DFT results

Fe4Sb5O13 in P-1 | mBEEF (remark: not the ground state; doubtful: it includes the strain energy of another functional's geometry) | formation energy -1.47 eV per atom
Al4Cu2MoNb in C222 | DFT-PBEsol (remark: doubtful: it relaxed to a cell whose proportions differ from the given one's by over 8%) | formation energy -0.16 eV per atom
Pt5Mn4 in I4/mmm | DFT-PBEsol | formation energy -0.21 eV per atom
Cu2Co5V in I4/mmm | DFT-r2SCAN (remark: doubtful: it includes the strain energy of another functional's geometry) | formation energy 0.09 eV per atom
magnesium hexafluorostannate in R-3 | DFT (LDA) (remark: doubtful: it includes the strain energy of another functional's geometry) | formation energy -3.08 eV per atom
TiWCa2O6 in C2/m | DFT-r2SCAN | formation energy -3.00 eV per atom
Cu2LiF4 in Fd-3m | DFT-PBEsol | formation energy -1.70 eV per atom
Ru2SrGeAs in Cm | DFT-PBEsol (remark: doubtful: it relaxed to a cell whose proportions differ from the given one's by over 8%) | formation energy -0.58 eV per atom
GaIn3TeS3 in Pm | DFT-r2SCAN | formation energy -0.58 eV per atom
InBAs2 in R3m | DFT (LDA) (remark: doubtful: it includes the strain energy of another functional's geometry) | formation energy 0.24 eV per atom
MnCaBaO4 in I4mm | DFT-HSE06 | formation energy -2.39 eV per atom
strontium hexafluorogermanate in R-3m | SCAN (remark: doubtful: it includes the strain energy of another functional's geometry) | formation energy -3.32 eV per atom